Calculated properties

YAgTe$_{2}$ [P3m1] by r²SCAN+rVV10 -> volume per atom 31.3 Å3/atom
TiRu$_{4}$Ga$_{5}$ [P$\bar{3}$m1] by DFT-r2SCAN -> volume per atom 15.6 Å3/atom